Computed values

W impurity at the Σ9 (221)[1$\bar{1}$0] symmetric tilt grain boundary in face-centered cubic Ir (preferred segregation site, areal solute density 1/0.89 nm⁻²) was studied in r2SCAN, where its d$_{min}$(W-Ir) at the W solute equals 2.63 Å, its net Bader charge of the W solute equals 1.39 e and its atomic volume of the W solute (Voronoi) equals 14.0 Å^3.

the gas-phase dissociative electron attachment e⁻ + TaCl3(OiPr)2 → TaCl3(OiPr) + OiPr⁻ was studied in PBE0-D3(BJ)//ωB97X-D3(BJ) (remark: not checked against measurements), where its reaction threshold energy from thermochemistry at 0 K equals 2.58 eV.

gaseous TaCl3(NMe2) (name: trichloro(dimethylamido)tantalum) was studied in CCSD(T)//ωB97X-D3(BJ) (remark: not checked against measurements), where its vertical ionization energy equals 6.79 eV, its adiabatic ionisation energy equals 6.39 eV and its vertical EA equals 0.51 eV.

An O atom (bonded to 2 In and 2 Zn; 3.08 Å from the defect) at an O vacancy (charge +2; the missing O was bonded to 3 In and 1 Zn; nearest metals In at 2.0 Å, Zn at 2.2 Å, In at 2.4 Å, In at 2.5 Å and In at 3.5 Å) in amorphous In-Zn mixed oxide with a molar In-to-Zn ratio of 1:1 was studied in r2SCAN (remark: such values missed their lab check; a learned potential made the glass), where its ¹⁷O NMR quadrupolar coupling parameter C_Q equals 3.50 MHz and its asymmetry parameter η of the electric field gradient tensor equals 0.74.

Within DD-PBE0 on HSE06 geometries, the $\mathrm{Mg_{Al}}$–$\mathrm{H_{i}}$ center in wurtzite AlN [#186] (charge -1, spin 1/2, about Cs symmetry, nucleus: Al with 4 N at 1.87 to 1.92 Å and 1 H at 1.97 Å, 1.97 Å from the atom with the most spin, mean of 2 alike) (remark: this charge is never the stable one; the isotropic part lacks core polarization) is found to have a ²⁷Al Fermi contact coupling A$_{iso}$ of -13.1 MHz and an axial part b of the aluminum-27 hyperfine interaction (A∥ = A$_{iso}$ + 2b) of 1.40 MHz.

Within DD-r2SCAN, the $\mathrm{Re_{Zn}}$ defect in wurtzite ZnO [#186] (net magnetization 1 μB (q = +4), 2 μB (q = +3)) (remark: an unsure charge correction; the carrier changes its orbital on the way; such barriers missed their lab check, and real ones can be far lower) is found to have a non-radiative electron-capture barrier by Marcus theory, starting from charge state +4 of 0.95 eV, a classical activation energy for hole capture at charge +3, from the CC diagram of 0.12 eV and a Marcus hole-capture barrier, q = +3 of 0.12 eV.

Within rev-vdW-DF2, the band of the bend of CH bonded to two C and Hf (the 2nd highest in wavenumber of 6 such; 2 modes per cell) at the reacting site before the step O-Hf(C5H5)2Cl* + H2O → O-Hf(C5H5)2(OH)* + HCl (earlier: HfCp2Cl2 binds at O-H and loses Cl as HCl) on Q³ α-cristobalite SiO$_{2}$(101) surface (4.9 SiOH nm⁻²) (computational cell 1.6 nm² in area) (remark: not checked against measurements) is found to have an infrared intensity I$_{⊥}$ (per cell, field perpendicular to the surface plane) of 0.1 km/mol.

the aqueous conversion of [Fe(NO3)(OH)(H2O)4] (octahedral, quintet, ligand bound by 1 O) to [Fe(NO3)(OH)(H2O)2] (trigonal bipyramidal, quintet, ligand bound by 2 O) (balanced by liquid water; ligand, in any protonation state: nitrate) was studied in r2SCAN-D4/SMD//B3LYP-D4 with no outer waters (remark: not checked against measurements), where its standard Gibbs energy difference (products − reactants) at 25 °C equals 0.0 kJ/mol.

an N dangling bond (backed by two Si) with added H near the interface of Si3N4 on the polar faces of GaN (2.5 Å into the amorphous Si3N4 from interface 2, the N face, (000-1), of GaN against Si3N4) was studied in HISS (remark: one site in one model; a lower structure may be missing; not checked against measurements), where its energy cost of removing the bound H as a free atom with E$_{F}$ at mid-gap of GaN equals 4.10 eV and its H removal energy referenced to the free atom at E$_{F}$ = E$_{v}$ + E$_{g}$ of GaN (positive if bound) equals 2.59 eV.

The $\mathrm{N_{O}}$–$\mathrm{Vac_{Ga}}$ center in monoclinic Ga$_{2}$O$_{3}$ (4 O around the Ga site (mean 1.84 Å) and 3 Ga around the O site (mean 1.87 Å), M = 2 μ_B for charge 0, 1 μ_B for charge -1) was studied in HISS (remark: one charge is never the lowest (negative U); the host also self-traps holes; such barriers missed their lab check, and real ones can be far lower), where its Marcus hole-capture barrier, q = -1 equals 0.47 eV.

An O atom (bonded to 1 In and 3 Zn; 3.24 Å from the defect) at an O vacancy with one H 3.0 Å away (charge -1; as H on metal; the missing O was bonded to 1 In and 3 Zn; the metals nearest to the vacant site are Zn at 1.4 Å, Zn at 1.5 Å, In at 2.1 Å, Zn at 2.5 Å and Zn at 3.2 Å) in amorphous In-Zn mixed oxide with a molar In-to-Zn ratio of 1:3 was studied in r2SCAN (remark: such values missed their lab check; a learned potential made the glass; it may ionize in a larger cell; metals trap two of the electrons, and in HSE06 such forms are almost never as stable as charge +1), where its ¹⁷O NMR quadrupolar coupling parameter C_Q equals 3.59 MHz and its asymmetry parameter η of the electric field gradient tensor equals 0.62.

The reaction Zr-O + NH3 → Zr-NH2 + H-O of one molecule with one Zr-O bond in amorphous phase of ZrSiO4 (for one 2.24 Å bond chosen as representative, with 6 O around the Zr under attack and 1 Si plus 2 Zr around the leaving O, at 106° and 129° to the bond) was studied in r2SCAN+rVV10 (remark: this method missed its lab check on reaction energies; a learned potential made the glass; other bonds change too; the search is unsure in glasses with a metal; the attacked bond doesn't fully break), where its Gibbs energy of reaction Δ$_{r}$G (25 °C, all partial pressures 1 bar) equals 1.70 eV, its Gibbs energy of reaction Δ$_{r}$G (400 °C, all partial pressures 1 bar) equals 2.36 eV and its Gibbs energy of reaction Δ$_{r}$G (900 °C, all partial pressures 1 bar) equals 3.19 eV.

The $\mathrm{In_{Ge}}$ defect in hexagonal GeO$_{2}$ was studied in DD-RSH-CAM (remark: not converged with the cell's size; the host's gap may be too wide; this method missed its lab check), where its (0/3+) defect level below the bottom of the conduction band equals 5.00 eV.

Within rev-vdW-DF2 with HSE06 band edges, Li on Al's site in GaAlSb2 [P-4m2] (an ordered alloy, with the pure elements as reservoirs) (remark: not checked against measurements) is found to have a ΔH$_{f}$ (E$_{F}$ = E$_{VBM}$ + E$_{g}$/2) of 0.55 eV and an equilibrium charge state for a mid-gap Fermi level of -2 e.

H interstitial in amorphous In-W-O (In:W = 5:1) (averaged across sites) was studied in r2SCAN (remark: a learned potential made the glass; not checked against measurements), where its minimum single-hop proton migration barrier to another O, q = +1 equals 0.78 eV.

one F atom replacing one O atom in amorphous Ga-Zn oxide (Ga:Zn atomic ratio 2:1) (at the position of a host O atom formerly bound to Ga (1.86 Å), Ga (1.92 Å) and Ga (2.02 Å)) was studied in r2SCAN (remark: a learned potential made the glass; not checked against measurements; one site in one model), where its Fermi level, counted upwards from the conduction band minimum, at which the ion takes two electrons and parts into a neutral O vacancy and a distant ion (charge +1) equals 0.55 eV.

one Nb atom on free-standing monolayer 1H-MoSe2 with O in place of one Se of the upper face was studied in r2SCAN+rVV10 (remark: not checked against measurements; a trap on the path costs more to leave; from below, a trap on the path costs more to leave; the highest hop lies on one face, not in the crossing; assumes that the spin changes freely), where its permeation barrier through the sheet from the upper side, relative to the adsorption site where the atom lands equals 1.17 eV and its activation energy for passing through the sheet from below, starting from the landing site equals 0.43 eV.

Within HSE06, the $\mathrm{Ta_{Hf}}$–$\mathrm{H_{i}}$ center in hafnium zirconium oxide HfZrO$_{4}$ [#7] (polar orthorhombic phase, Hf and Zr in alternate (001) planes, charge -1, spin 1/2, about C1 symmetry, nucleus: O with 1 Ta at 2.12 Å, 2 Zr at 2.19 to 2.23 Å and 1 Hf at 2.26 Å, 2.12 Å from the atom with the most spin) is found to have an isotropic part of the ¹⁷O hyperfine tensor of 0.71 MHz, an electron–nuclear dipolar coupling constant T for ¹⁷O (A∥ = A$_{iso}$ + 2T) of -4.49 MHz, a ¹⁷O C$_{Q}$ of 1.76 MHz, a η$_{Q}$ of 0.22, a ∫(ρ↑ − ρ↓) dV over the atom's Voronoi cell of 0.038 electrons and an atomic p spin population ρ$_{p}$ (PAW sphere) of 0.010 electrons.

interstitial hydrogen near the interface of SiO$_{2}$ with Si$_{0.5}$Ge$_{0.5}$(001) pseudomorphically strained to Si (d = 1.1 Å from interface 2 into a-SiO$_{2}$, bonding: 1 O (q = +1), 1 Si (q = -1)) was studied in HISS (remark: one site in one model; its rebonding leaves an atom further out short of a bond; the same calculation in HSE06 missed its lab check), where its (+1/0) charge transition level above the VBM of Si$_{0.5}$Ge$_{0.5}$ equals 0.33 eV and its (0/-1) charge transition level above the VBM of Si$_{0.5}$Ge$_{0.5}$ equals 0.54 eV.

The $\mathrm{Re_{C}}$ defect in C [#227] (net magnetization 2 μB (q = +1), 1 μB (q = 0)) was studied in HISS, where its configuration-coordinate difference ΔQ between the q = +1 and q = 0 equilibrium geometries equals 0.19 amu^½ Å and its largest atom displacement on changing charge state, +1/0 equals 0.01 Å.

Within r2SCAN, the $\mathrm{Vac_{As}}$ defect in zinc-blende AlAs [#216] (net magnetization 0 μB (q = +3), 1 μB (q = +2)) (remark: one charge is never the lowest (negative U); such values missed their lab check) is found to have a PL FWHM (0 K, electron capture, initial charge +3) of 0.18 eV.

Within r2SCAN+rVV10, the reaction Cu(OiPr)* + Cl* + iPrOH(g) → Cu(OiPr)2* + HCl(g) at a top Cu atom (originally bonded to 4 Cl) on (001) facet of CuCl$_{2}$ (periodic surface cell, 1.67 nm² in area) (remark: not checked against measurements; a lower magnetic state may exist; a state may be metastable) is found to have a ligand-uptake reaction energy of 1.01 eV.

Within RPBE//rev-vdW-DF2, the reaction HCOOH* → CHOH* + O* on Ru(0001) precovered with 1.3 COD per nm² (1.59 nm² cell, cod: 1,5-cyclooctadiene) (remark: not checked against measurements; an adsorbed state may be short-lived) is found to have a reaction energy relative to isolated adsorbed species, without coadsorbate interactions of -0.06 eV.

Within HSE06 on r2SCAN geometries, an In atom (bonded to 6 O; 3.21 Å from the defect) at an O vacancy (charge +2; the missing O was bonded to 2 In and 1 Ga; nearest metals Ga at 1.7 Å, In at 2.1 Å, In at 2.3 Å, In at 3.2 Å and Ga at 3.3 Å) in amorphous multicomponent oxide with In, Ga and Zn cations in a mole ratio of 3:1:1 (remark: such values missed their lab check, which had only other elements; a learned potential made the glass) is found to have a ¹¹⁵In NMR quadrupolar coupling parameter C_Q of -104 MHz.

Within HSE06, Si on Hf's site next to Si on Hf's site in monoclinic HfO2 [P21/c] (charge -1, spin 1/2, about C1 symmetry, nucleus: O with 1 Si at 1.70 Å and 2 Hf at 2.11 to 2.15 Å, 1.7 Å from the atom with the most spin) (remark: this charge is never the stable one) is found to have a principal component of A(¹⁷O) with the smallest absolute value of -21.5 MHz, a ¹⁷O A-tensor eigenvalue of intermediate magnitude of -22.1 MHz, a ¹⁷O principal hyperfine coupling constant (largest in magnitude) of -46.5 MHz and a core contribution to the ¹⁷O Fermi contact term of 6.01 MHz.

Within r2SCAN, an O atom (bonded to 1 In and 3 Ga; to 3 Ga without the defect; 3.89 Å from the defect) at an O vacancy (charge +2; the missing O was bonded to 1 In, 1 Ga and 1 Zn; nearest metals Ga at 2.0 Å, Zn at 2.3 Å, In at 2.8 Å, Ga at 3.1 Å and Zn at 3.1 Å) in amorphous multicomponent oxide with In, Ga and Zn cations in a mole ratio of 1:4:1 (remark: not checked against measurements; a learned potential made the glass; includes a lasting rearrangement of the glass; without the cell's charged background, about 0.2 eV higher per unit of positive charge; with the core hole its sign may differ) is found to have an O 1s binding energy shift in the initial-state approximation, relative to the O mean in the pristine film of 0.07 eV and an initial-state oxygen 1s core-electron binding energy minus that of the same atom without the defect of 0.10 eV.

Within PBEsol + Landauer transport, the Σ19 (32-50) twin boundary in WC-type TaN (remark: the same calculation in r2SCAN missed its lab check on pure metals' clean boundaries; a lower structure may exist; sensitive to the cell, as the crystal has few channels) is found to have a RA of 308 fΩ m², a mean electron reflectance of 93.3 % and a Landauer–Büttiker conductance per unit area of 0.003026 ×10¹⁵ S/m².

Within HSE06, the $\mathrm{Ca_{Al}}$–$\mathrm{Ge_{Al}}$ center in α-Al$_{2}$O$_{3}$ (charge +1, spin 1/2, about C1 symmetry, nucleus: Al with 6 O at 1.84 to 1.98 Å, 1.87 Å from the atom with the most spin) (remark: the isotropic part lacks core polarization) is found to have an aluminum-27 A-tensor principal value closest to zero of -10.1 MHz, an intermediate-magnitude principal value of the ²⁷Al hyperfine tensor of -12.1 MHz and a largest-magnitude principal value of the ²⁷Al hyperfine tensor of -12.7 MHz.

The nearest metal to an H on metal at interstitial H (charge -1) in amorphous In-Zn mixed oxide with a molar In-to-Zn ratio of 1:5 was studied in HSE06 ΔSCF on r2SCAN geometries (remark: not checked against measurements; a learned potential made the glass; without the cell's charged background, about 0.2 eV higher per unit of positive charge; some sites aren't minima in HSE06; some sites include a lasting rearrangement of the glass; most sites probably have a lower form), where its Zn 2p BE shift vs. the defect-free film's Zn mean (average of 22 Zn sites) equals 0.09 eV, its Zn 2p BE shift vs. the defect-free film's Zn mean (lowest of 22 Zn sites) equals -0.40 eV, its shift in Zn 2p core-electron binding energy (ΔCEBE) from the Zn average of the film without defects, maximum of 22 zinc sites equals 0.64 eV, its Zn 2p core-level binding energy shift relative to the Zn average in the defect-free film, averaged over the 19 sites bonded to 3 O and 1 H equals 0.08 eV and its Zn 2p core-level binding energy shift relative to the Zn average in the defect-free film, averaged over the 3 sites bonded to 4 O and 1 H equals 0.17 eV.

The $\mathrm{C_{i}}$ defect in tungsten silicide WSi$_{2}$ [#139] (P_CH$_{4}$ = P_H$_{2}$ = 1 bar, solid solution only, compounds not considered) was studied in PBEsol on rescaled r2SCAN geometries (remark: not checked against measurements), where its log10 of the equilibrium concentration of dissolved C in atoms per host atom at 100 °C equals -67.2, its log10 of the equilibrium concentration of dissolved C in atoms per host atom at 400 °C equals -34.8 and its log10 of the equilibrium concentration of dissolved C in atoms per host atom at 800 °C equals -19.5.

B at the Σ13(431)[$\bar{1}$11] symmetric tilt GB in bcc W (at interstitial sites, 0.98 atoms nm⁻² of solute) was studied in r2SCAN, where its d$_{min}$(B-W) equals 2.23 Å, its net Bader charge of the B solute atom equals -1.06 e and its expansion normal to the boundary relative to the clean boundary equals 0.03 Å.

The reaction Al* + 3 F* + 2 H2O(g) → Al vacancy + AlF(OH)2(g) + 2 HF(g) at a top Al atom (originally bonded to 5 F) on α-AlF3(01-12) at its fivefold site (1.92 nm² cell) was studied in r2SCAN+rVV10 (remark: this method missed its lab check on which materials etch), where its overall reaction energy per atom removed equals 6.63 eV.